At the HSE06 level, the N_O centre near the interface of Al2O3-capped Al0.25Ga0.75N(0001) (2.9 Å into amorphous Al2O3 from interface 2 (N face, (000-1), of Al0.25Ga0.75N), site bonded to 3 Al) (remark: one site in one model; not converged with the cell's size; its depth differs with its charge; this method missed its lab check) shows a Fermi level position above the Al0.25Ga0.75N VBM where the stable charge state changes between +2 and 0 of 1.04 eV, a (+2/0) charge transition level below the CBM of Al0.25Ga0.75N of 2.67 eV, a thermodynamic transition level ε(+2/0) relative to the valence band maximum of amorphous Al2O3 of 1.84 eV and a trap level (+2/0) below EC of a-Al2O3 of 3.60 eV.
According to r2SCAN, a Ga vacancy near the SiO2/Al0.25Ga0.75N interface, polar faces (depth 1.2 Å in Al0.25Ga0.75N, interface 2 = N-polar (000-1) Al0.25Ga0.75N meeting SiO2, 4 N nearest neighbours) (remark: one site in one model; the defect moves or rebonds away from this site; not converged with the cell's size; an unsure charge correction; the same calculation in HSE06 missed its lab check) has a Fermi level position above the Al0.25Ga0.75N VBM where the stable charge state changes between -2 and -3 of 1.83 eV.
At the HISS level, a Si dangling bond with three N back-bonds where P replaces the Si, near the Si3N4/Al0.25Ga0.75N interface on the polar faces (a-Si3N4/Al0.25Ga0.75N(000-1) N-face, interface 2, 5.1 Å into the a-Si3N4) (remark: one site in one model; the defect moves or rebonds away from this site; the same calculation in HSE06 missed its lab check) shows a Fermi level position above the Al0.25Ga0.75N VBM where the stable charge state changes between +2 and 0 of 1.70 eV.